Computed values

- aqueous species Fe(C₂H₂N₃)(H₂O)₅⁺, octahedral, quintet, ligand bound by 1 ring N; ligand, in any protonation state: 1,2,4-triazole: ωB97M-V/SMD//B3LYP-D4 with no outer waters ligand ring N–Fe Wiberg bond order 0.25, lowest Fe–H2O bond order (Wiberg) 0.14, highest Wiberg bond index (WBI) between Fe and a coordinated water molecule 0.16
- aqueous [Fe(CH2N5)(H2O)5]⁺, octahedral, quintet, ligand bound by 1 ring N; ligand, in any protonation state: 5-aminotetrazolate: ωB97M-V/SMD//B3LYP-D4 with no outer waters ligand ring N–Fe Wiberg bond order 0.23, lowest Fe–H2O bond order (Wiberg) 0.14, highest Wiberg bond index (WBI) between Fe and a coordinated water molecule 0.16